Calculated properties

Crystal	Functional	r(Sb–Cl) for the bond formed in the first product [Å]	First-product Mayer bond order for the newly created Sb–Cl bond	Partial atomic charge (Hirshfeld) on Sb in product 1 [e]	Newly formed Si–N bond distance in product 2 [Å]	Mayer bond order of the second product's new silicon–nitrogen bond	Hirshfeld partial charge q(Si) in the second product [e]
the gas-phase ligand exchange Sb(N(CH3)2)3 + SiH2Cl2 → Sb(N(CH3)2)2Cl + SiH2ClN(CH3)2	ωB97X-D3(BJ)	2.39	0.91	0.47	1.70	1.21	0.36